Calculated properties

## amorphous SiO2 with 4.1 OH/nm², reaction O-H* + HfI4 → O-HfI3* + HI at a full inhibitor layer of butylphosphonic acid (bound by BuPO3H2 + OH* → PC4H10O3* + H2O; 3.4 per nm²), less one molecule per cell,, 1.45 nm² cell
ωB97M-V//r2SCAN+rVV10 results
remark: not checked against measurements; an unconfirmed saddle; one patch of a glass that a learned potential made; the slab has a lower form
transition-state energy relative to the separated reactants: -1.01 eV
activation energy from the adsorbed state: 1.61 eV
ΔE‡ shift of the TS level by the inhibitor (inhibited − uninhibited, best site on each): -0.19 eV

## amorphous HfO2 with 6.7 OH per nm², reaction [C5H7O2]* + HfCp2Cl2 → Cl* + [C5H7O2]Hf(C5H5)2Cl* (HfCp2Cl2 = dichlorobis(cyclopentadienyl)hafnium) at a full inhibitor layer of acetylacetone (enol) (bound by Hacac + OH* → C5H7O2* + H2O; 3.3 per nm²), 1.19 nm² cell
HSE06-D3(BJ)//r2SCAN+rVV10 results
remark: not checked against measurements; from a constrained structure, not a true saddle; one patch of a glass that a learned potential made
transition-state energy relative to the separated reactants: 1.47 eV
activation energy from the adsorbed state: 2.28 eV

## clean Ru(0001) surface, reaction HfCl4 → HfCl3* + Cl* at a full inhibitor layer of CF3COOH (bound by CF3COOH → C2O2F3* + ½ H2; 6.3 per nm²), less one molecule per cell,, 1.57 nm² cell
optB88-vdW//r2SCAN+rVV10 results
remark: not checked against measurements; from a constrained structure, not a true saddle; includes a rearrangement of the surface; the inhibitors move aside, over an unknown barrier; the top may be a constrained point on the way into the layer
transition-state energy relative to the separated reactants: 0.55 eV
ΔE‡ shift of the TS level by the inhibitor (inhibited − uninhibited, best site on each): 2.79 eV

## amorphous Al2O3 with 7.2 OH/nm², reaction [C6H6N]* + W(CO)6 → [C6H6N]W(CO)5* + CO at a full inhibitor layer of aniline (bound by aniline + OH* → C6H6N* + H2O; 4.5 per nm²), 1.11 nm² cell
HSE06-D3(BJ)//r2SCAN+rVV10 results
remark: not checked against measurements; a structure isn't fully relaxed; from a constrained structure, not a true saddle; one patch of a glass that a learned potential made; the slab has a lower form
transition-state energy relative to the separated reactants: 4.68 eV
activation energy from the adsorbed state: 5.11 eV

## amorphous Si3N4 with 4.3 NH2 and 4.3 NH per nm², reaction [C2H3O2]* + Hf(NO3)4 → NO3* + [C2H3O2]Hf(NO3)3 at a full inhibitor layer of acetic acid (bound by AcOH + NH2* → C2H3O2* + NH3; 4.3 per nm²), less one molecule per cell,, 1.16 nm² cell
optB88-vdW//r2SCAN+rVV10 results
remark: not checked against measurements; from a constrained structure, not a true saddle; its edge-sharing tetrahedra may be unusually reactive; one patch of a glass that a learned potential made; the slab has a lower form
transition-state energy relative to the separated reactants: 0.60 eV
activation energy from the adsorbed state: 2.10 eV

## clean W(110) surface, reaction LaCp3 → C15H14La* + H* (by C-H scission; LaCp3 = tris(cyclopentadienyl)lanthanum), 1.13 nm² cell
RPBE//r2SCAN+rVV10 results
remark: r2SCAN+rVV10 missed its lab check on barriers; crowded by its periodic images
transition-state energy relative to the separated reactants: -0.31 eV

## amorphous Ta2O5 with 4.7 OH/nm², reaction O-H* + MoCl5 → O-MoCl4* + HCl at a full inhibitor layer of butylphosphonic acid (bound by BuPO3H2 + OH* → PC4H10O3* + H2O; 4.7 per nm²), less one molecule per cell,, 1.27 nm² cell
r2SCAN+rVV10 results
remark: not checked against measurements; from a constrained structure, not a true saddle; one patch of a glass that a learned potential made; the reference layer relaxed to a lower form; the slab has a lower form
transition-state energy relative to the separated reactants: 1.15 eV
activation energy from the adsorbed state: 2.43 eV
ΔE‡ shift of the TS level by the inhibitor (inhibited − uninhibited, best site on each): 3.30 eV

## bare Mo(110), reaction GaCl3 → GaCl2* + Cl* at a full inhibitor layer of aniline (bound by aniline → C6H6N* + ½ H2; 2.6 per nm²), less one molecule per cell,, 1.54 nm² cell
r2SCAN+rVV10 results
remark: not checked against measurements; the top may be a constrained point on the way into the layer
transition-state energy relative to the separated reactants: -0.69 eV